crystal, space group, theory, remark, energy relative to the ordered P42/mnm structure [meV atom⁻¹]
MgBi2O6 (magnesium bismuth oxide), P-42_1m, DFT (r2SCAN), -, 107.5
Mn6C2O, Cmmm, hybrid DFT (HSE06), doubtful: it includes the strain energy of another functional's geometry, -65.54
CuTa2O6, P-421m, TPSSh, doubtful: it includes the strain energy of another functional's geometry, 1.756
PdTa2O6 (palladium tantalum oxide), Cmmm, LAK, doubtful: it includes the strain energy of another functional's geometry, 50.23
NiTa2O6 (nickel tantalum oxide), Cmmm, PBEsol+SOC, not the ground state; doubtful: it includes the strain energy of another functional's geometry, 47.51